Calculated properties

transition-state theory on r²SCAN+rVV10 gives the reaction B-O + CH3OH → B-OCH3 + H-O of one molecule with one B-O bond in BPSG (Si28B6P4O75 model, Si:B:P = 14:3:2) (at a representative 1.36 Å B–O bond, attacked B coordinated by 3 O, leaving O by 1 B and 1 Si, B–O–Si angle 139°) (remark: not checked against measurements; the glass is a bond-switching model; other bonds change too; may be several orders of magnitude too high; no tunnelling or back reaction) a log10 of the rate per bond in s⁻¹ (in equilibrium with the gas at 1 bar, 25 °C) of -16.5.
transition-state theory on r²SCAN+rVV10 predicts that the reaction Te-O + NH3 → Te-NH2 + H-O of one molecule with one Te-O bond in TeO2 glass (at a typical Te–O–Te linkage of 123°, breaking bond 1.99 Å, target Te bonded to 4 O, leaving O to 2 Te) (remark: not checked against measurements; a learned potential made the glass; other bonds change too; the attacked bond doesn't fully break; no tunnelling or back reaction) has a log10 of the rate per bond in s⁻¹ (in equilibrium with the gas at 1 bar, 400 °C) of -7.9 and a log10 of the rate per bond in s⁻¹ (in equilibrium with the gas at 1 bar, 900 °C) of -2.6.
transition-state theory on r²SCAN+rVV10 predicts that the reaction Hf-O + NH3 → Hf-NH2 + H-O of one molecule with one Hf-O bond in amorphous Hf2Si2O5N2 (at one 1.96 Å bond picked for a low product, with the attacked Hf bonded to 6 O, and the leaving O to 2 Hf at an angle of 147° to the bond) (remark: not checked against measurements; a learned potential made the glass; other bonds change too; may be several orders of magnitude too high; the search is unsure in glasses with a metal; the attacked bond doesn't fully break; no tunnelling or back reaction) has a log10 of the rate per bond in s⁻¹ (in equilibrium with the gas at 1 bar, 25 °C) of -7.8.
transition-state theory on r²SCAN+rVV10 gives the reaction In-O + H2S → In-SH + H-O of one molecule with one In-O bond in InGaZnO4 glass (attack at the In of one InO5 unit, on a typical 2.12 Å bond whose leaving O is shared by 4 In at 90°, 99° and 117° to it) (remark: not checked against measurements; a learned potential made the glass; other bonds change too; may be several orders of magnitude too high; the search is unsure in glasses with a metal; the attacked bond doesn't fully break; no tunnelling or back reaction) a log10 of the rate per bond in s⁻¹ (in equilibrium with the gas at 1 bar, 25 °C) of -61.3.